Sn2TeS6 (P-31m), ultrathin sheet, 1 layer thick
functional: PET-OMat-S+D3(BJ) (machine-learned potential)
heat of formation: -0.30 eV per atom

antifluorite Mg2Ge (Fm-3m)
functional: PBEsol+D3(BJ)
remark: doubtful: it includes the strain energy of another functional's geometry
heat of formation: -0.29 eV per atom
measured: formation enthalpy -115.2 kJ/mol, or -0.398 eV/atom (cubic, 298 K)

Ga4PBiSb2 (P-42m)
functional: PET-OMat-S (machine-learned potential)
heat of formation: -0.11 eV per atom

PdAuIn2 (P4/mmm)
functional: PET-OMAD-S (machine-learned potential)
heat of formation: -0.30 eV per atom